First-principles data

Co₅Ir₂Ru₃ (space group No. 156); SevenNet-0 (machine-learned potential); elastic constant C44 28.36 GPa; Poisson's ratio from the Hill-averaged bulk and shear moduli 0.417
AlAuHf (space group No. 194); PET-OMat-S (machine-learned potential); elastic constant C44 52.61 GPa; Poisson's ratio from the Hill-averaged bulk and shear moduli 0.311; v_L (polycrystal) 3.954 km s⁻¹; v_t (polycrystal) 2.071 km s⁻¹; Debye characteristic temperature from elastic data 262.8 K
Zn₂BeTe₃ (space group No. 156); HSE06; elastic constant C44 25.14 GPa; Poisson's ratio from the Hill-averaged bulk and shear moduli 0.268; v_L (polycrystal) 4.054 km s⁻¹; v_t (polycrystal) 2.284 km s⁻¹; Debye characteristic temperature from elastic data 252.9 K
InCs₂Br₄Cl (space group No. 107); r2SCAN; elastic constant C44 1.96 GPa; mixing energy relative to Cs₂InCl₅ and Cs₂InBr₅ in the I4mm structure 0.435 meV atom⁻¹; Poisson's ratio from the Hill-averaged bulk and shear moduli 0.366; v_L (polycrystal) 1.923 km s⁻¹; v_t (polycrystal) 0.884 km s⁻¹; Debye characteristic temperature from elastic data 86.25 K
Zn₄RuHf₅ (space group No. 123); PET-OMat-S (machine-learned potential); elastic constant C44 68.69 GPa; Poisson's ratio from the Hill-averaged bulk and shear moduli 0.334
Ti4C2GeSn (space group P-6m2); PET-OMat-S (machine-learned potential); elastic constant C44 105.6 GPa; Poisson's ratio from the Hill-averaged bulk and shear moduli 0.222; v_L (polycrystal) 6.764 km s⁻¹; v_t (polycrystal) 4.045 km s⁻¹; Debye characteristic temperature from elastic data 549.8 K
RuV₂Si₂ (space group No. 127); PET-OMat-S (machine-learned potential); elastic constant C44 143.5 GPa; highest zone-center phonon frequency of the computed cell 483.9 cm-1; Poisson's ratio from the Hill-averaged bulk and shear moduli 0.300; v_L (polycrystal) 6.762 km s⁻¹; v_t (polycrystal) 3.615 km s⁻¹; Debye characteristic temperature from elastic data 508.0 K
chalcopyrite MgSiAs₂ (space group No. 122); PBEsol; elastic constant C44 40.97 GPa; Poisson's ratio from the Hill-averaged bulk and shear moduli 0.311; v_L (polycrystal) 5.239 km s⁻¹; v_t (polycrystal) 2.742 km s⁻¹; Debye characteristic temperature from elastic data 319.4 K